## Cu6InO8 (copper indium oxide) (I4/mmm), N at the O position, 1 out of 16
LDA results
DOS within ~0.4 eV of EF: 0.445 states/eV per atom

## GaAl5P3Sb3 (Pmm2), neutral Al vacancy (next to 4 P), 24-atom host supercell
HSE06 results
remark: doubtful: the moment doesn't fit the electron count, so bands are partly filled on this k-mesh
calculated largest gap near EF: 0.620 eV
calculated gap between the highest occupied and lowest unoccupied levels: 0.000 eV
M_tot per cell: 2.5 Bohr magnetons
maximum local spin moment: 0.406 Bohr magnetons